Relaxed structures from a DFT study of the reaction Mg-O + HCl → Mg-Cl + H-O of one molecule with one Mg-O bond in amorphous MgSiO3

They can include metastable forms, forms that only their symmetry keeps from distorting, and reference structures, such as a clean host or a free molecule. Many lattices were held, and may come from another functional. Learned potentials proposed many of the starting structures, and made any amorphous part.

A cell of the film after the reaction (1 Cl, 1 H, 22 Mg, 66 O and 22 Si atoms), relaxed in r2SCAN+rVV10:
112
Lattice="11.1061 0.2487 0.2754 0.2443 10.8023 -0.1162 0.2695 -0.1148 10.902" pbc="T T T"
O 7.692 10.336 0.126
Si 4.931 7.255 0.17
O 5.72 8.629 0.341
O 10.205 9.853 0.294
O 4.868 3.074 0.642
O 10.146 6.735 0.574
O 8.887 1.641 0.72
O 5.662 5.935 0.697
Mg 8.687 8.472 0.696
Si 3.878 1.77 0.767
O 4.66 0.406 0.888
O 9.384 4.175 1.008
O 1.405 6.419 1.162
O 3.672 7.488 1.154
Mg 3.848 9.585 1.176
Mg 7.333 2.779 1.304
O 0.637 1.392 1.351
Si 9.458 5.652 1.601
O 8.003 6.378 1.565
Mg 6.5 10.489 1.699
Mg 10.104 2.476 1.929
Si 6.562 5.782 2.048
O 3.069 2.219 2.137
Si 2.661 6.68 2.158
O 6.523 4.252 2.446
O 2.589 10.501 2.401
Si 1.74 1.185 2.456
O 7.723 8.976 2.498
O 6.771 1.425 2.642
Mg 4.472 3.782 2.681
O 3.237 5.335 2.82
O 5.199 9.334 2.959
O 10.07 5.62 3.068
O 6.129 6.793 3.266
O 2.385 7.775 3.271
Si 6.48 8.445 3.405
O 9.118 2.214 3.685
O 1.051 1.834 3.857
Si 7.602 1.709 3.978
Mg 3.418 9.567 4.037
H 1.5 2.646 4.195
O 10.099 7.945 4.379
Si 9.87 6.354 4.521
Mg 0.967 7.847 4.52
O 4.697 4.126 4.598
Cl 3.941 1.008 4.78
Mg 3.218 5.336 4.918
O 7.019 8.435 4.948
Mg 8.909 9.39 4.884
O 7.657 0.373 4.956
O 6.866 2.715 5.022
O 1.774 9.555 5.11
O 11.305 5.969 5.241
Mg 10.356 1.866 5.279
O 8.585 5.779 5.265
O 10.414 10.655 5.407
O 1.951 3.804 5.464
Mg 6.754 6.473 5.564
Si 5.684 3.577 5.709
O 4.396 8.814 5.657
Si 0.529 4.442 5.91
O 2.171 6.95 5.886
Si 0.675 10.24 6.021
O 10.401 3.684 6.125
Mg 2.487 2.049 6.331
O 4.574 6.355 6.368
Si 3.569 7.652 6.371
O 0.708 1.024 6.546
O 6.551 4.658 6.548
Si 7.721 0.608 6.629
Mg 6.188 9.161 6.645
Mg 8.53 4.19 6.666
O 4.745 2.815 6.84
O 6.097 0.602 7.027
O 8.651 1.865 7.007
O 8.234 9.865 6.959
O 0.415 9.295 7.335
O 0.758 5.019 7.463
O 7.07 7.185 7.464
Mg 0.842 7.286 7.589
O 9.888 7.439 7.576
Si 5.012 1.525 7.795
O 3.076 8.175 7.852
O 3.481 0.918 7.958
Mg 5.599 5.799 8.001
Mg 9.66 9.325 8.2
Si 8.507 6.913 8.263
Mg 10.549 1.489 8.425
O 2.009 2.865 8.364
O 8.59 5.302 8.508
O 5.388 9.388 8.489
Si 0.823 3.947 8.719
Si 2.359 1.397 9.107
O 10.599 3.32 9.126
Si 4.068 8.636 9.051
O 1.066 0.507 9.246
O 5.625 1.883 9.23
O 9.324 0.255 9.257
O 5.118 4.481 9.252
O 4.681 7.111 9.521
O 1.054 7.485 9.598
O 8.403 7.97 9.56
Mg 6.901 9.296 9.713
Si 5.812 3.326 10.027
Mg 9.04 4.064 9.954
O 1.125 4.844 10.016
Mg 1.181 9.52 10.009
O 3.225 9.344 10.219
O 7.354 3.401 10.428
O 3.108 1.732 10.46
Si 0.882 6.321 10.671
Si 9.172 0.116 10.866

A cell of the film after the gas was taken out (22 Mg, 66 O and 22 Si atoms), relaxed in r2SCAN+rVV10:
110
Lattice="11.1061 0.2487 0.2754 0.2443 10.8023 -0.1162 0.2695 -0.1148 10.902" pbc="T T T"
O 7.721 10.334 0.126
Si 4.898 7.277 0.165
O 10.228 9.806 0.214
O 5.711 8.637 0.334
O 4.846 3.079 0.532
O 10.113 6.716 0.547
O 8.983 1.614 0.722
O 5.598 5.941 0.694
Mg 8.679 8.463 0.665
O 4.726 0.409 0.815
Si 3.902 1.759 0.763
O 9.292 4.175 1.006
Mg 3.846 9.639 1.108
Mg 7.379 2.781 1.249
O 1.362 6.494 1.156
O 3.648 7.552 1.159
O 7.963 6.401 1.514
Si 9.409 5.657 1.588
Mg 6.53 10.491 1.695
O 0.727 1.695 1.924
Mg 10.123 2.529 1.943
Si 6.536 5.798 2.02
Si 2.622 6.735 2.141
O 3.294 2.204 2.238
O 6.513 4.258 2.383
O 2.754 10.556 2.448
O 7.723 8.962 2.471
O 6.879 1.411 2.607
Mg 4.454 3.866 2.572
Si 1.961 1.262 2.804
O 3.212 5.395 2.787
O 5.223 9.38 3.001
O 10.015 5.638 3.058
O 6.118 6.802 3.252
O 2.318 7.809 3.271
Si 6.497 8.454 3.403
O 9.202 2.214 3.726
Si 7.683 1.703 3.963
Mg 3.36 9.45 3.984
O 1.678 1.557 4.361
O 10.04 7.932 4.398
O 4.657 4.117 4.5
Si 9.81 6.337 4.533
Mg 0.903 7.856 4.539
O 6.838 2.705 4.929
Mg 3.194 5.35 4.895
O 7.025 8.423 4.947
O 7.692 0.383 4.961
Mg 8.911 9.395 4.973
Mg 10.691 1.837 5.126
O 1.778 9.537 5.198
O 8.526 5.716 5.252
O 11.231 5.968 5.277
Mg 6.701 6.433 5.522
O 10.437 10.64 5.494
Si 5.621 3.525 5.605
O 1.991 3.973 5.629
O 4.36 8.883 5.637
O 2.137 6.969 5.877
Si 0.505 4.456 5.954
Mg 2.329 2.103 6.133
O 10.441 3.611 6.129
Si 0.684 10.22 6.132
O 4.564 6.411 6.287
Si 3.532 7.695 6.336
O 4.579 2.598 6.539
O 6.437 4.577 6.523
Si 7.631 0.633 6.633
Mg 8.475 4.058 6.628
Mg 6.186 9.118 6.646
O 0.676 0.991 6.683
O 5.962 0.514 6.884
O 8.183 9.901 6.988
O 8.405 1.946 7.108
O 7.014 7.172 7.415
O 0.638 5.049 7.529
O 9.817 7.467 7.5
O 0.432 9.261 7.454
Mg 0.767 7.205 7.558
Si 4.899 1.451 7.676
O 3.082 8.19 7.83
O 3.379 0.876 7.929
Mg 5.549 5.806 7.944
Si 8.455 6.914 8.207
Mg 9.619 9.327 8.207
O 1.987 2.889 8.415
Mg 10.497 1.537 8.463
O 8.541 5.306 8.456
O 5.389 9.392 8.486
Si 0.793 3.956 8.76
Si 4.063 8.643 9.032
Si 2.312 1.408 9.121
O 5.56 1.898 9.057
O 9.298 0.261 9.239
O 10.562 3.341 9.175
O 5.116 4.478 9.181
O 1 0.555 9.329
O 4.654 7.116 9.517
O 1.032 7.422 9.539
O 8.364 7.971 9.511
Mg 6.892 9.332 9.718
Mg 1.143 9.452 9.769
Si 5.796 3.293 9.923
Mg 8.981 4.104 9.915
O 1.122 4.816 10.077
O 3.194 9.353 10.176
O 7.34 3.306 10.338
O 3.062 1.67 10.509
Si 0.856 6.313 10.662
Si 9.206 0.099 10.85
